DFT-LDA run on AgNi3Co2 (No. 123), +1.5% equibiaxial strain in (001) finished: density of states within about 0.2 eV of the Fermi level = 1.124 states/eV per atom, spin polarisation near the Fermi level = -73.38 %, largest spin moment on one atom = 1.805 μB
DFT (PBEsol) run on InRu3V2 (No. 123) finished: density of states within about 0.2 eV of the Fermi level = 0.934 states/eV per atom, shear modulus (Hill average) = 87.41 GPa, Young's modulus (Hill average) = 231.3 GPa, elastic constant C11 = 352.5 GPa, elastic constant C12 = 173.3 GPa, elastic constant C13 = 174.3 GPa
DFT-LDA run on ZnAu3Y4 (No. 123) finished: density of states within about 0.2 eV of the Fermi level = 0.652 states/eV per atom
BEEF-vdW run on GaInNb (No. 63) finished: density of states within about 0.2 eV of the Fermi level = 0.378 states/eV per atom
WC run on CuZn2 (No. 129), in the Ag2Cu lattice finished: density of states within about 0.2 eV of the Fermi level = 0.307 states/eV per atom
hybrid DFT (HSE06) run on Sc3PS2 (No. 71) finished: density of states within about 0.2 eV of the Fermi level = 0.334 states/eV per atom, shear modulus (Hill average) = 70.69 GPa, Young's modulus (Hill average) = 173.2 GPa, Poisson's ratio (Hill average) = 0.225, longitudinal speed of sound in a polycrystal = 7.481 km/s, transverse speed of sound in a polycrystal = 4.456 km/s
hybrid DFT (HSE06) run on ordered Si0.75Ge0.25 (No. 225), in the Ga3Ge lattice (remark: doubtful: the k-mesh, or the interpolation on it, may be too coarse) finished: density of states within about 0.2 eV of the Fermi level = 0.506 states/eV per atom, mean Fermi velocity = 13.91 10⁵ m/s
DFT (r2SCAN) run on Ni2KSe2 (No. 139), at p = 8 GPa finished: density of states within about 0.2 eV of the Fermi level = 0.938 states/eV per atom, Drude plasma energy (mean over directions) = 3.592 eV, Drude plasma energy (in the basal plane) = 3.949 eV, Drude plasma energy (along c) = 2.743 eV, resistivity times mean free path, ρλ (mean over directions) = 12.49 10⁻¹⁶ Ω m², resistivity times mean free path, ρλ (in the basal plane) = 9.834 10⁻¹⁶ Ω m²
hybrid DFT (HSE06) run on Sn (P-62m) finished: density of states within about 0.2 eV of the Fermi level = 0.521 states/eV per atom
OFR2 run on NiCoP (No. 189), in the RhNiP lattice finished: density of states within about 0.2 eV of the Fermi level = 0.708 states/eV per atom, spin polarisation near the Fermi level = -15.97 %, largest spin moment on one atom = 0.083 μB
v2-sregTM run on PbGe2 (P-3m1) finished: density of states within about 0.2 eV of the Fermi level = 0.136 states/eV per atom
DFT-LDA run on Al4Co3Ru (No. 123) finished: density of states within about 0.2 eV of the Fermi level = 0.382 states/eV per atom